Calculated properties

glassy InGaZnO4, O atom (bonded to 1 In and 2 Ga; to 1 In, 2 Ga and 1 Zn without the defect; 2.48 Å from the defect) at an O vacancy (charge +2; the missing O was bonded to 2 In, 1 Ga and 1 Zn; nearest metals Zn at 2.5 Å, In at 2.5 Å, Ga at 2.7 Å, In at 2.8 Å and Zn at 3.1 Å) by HSE06 on r²SCAN geometries (remark: such values missed their lab check; a learned potential made the glass) => ¹⁷O QCC (C_Q) 6.40 MHz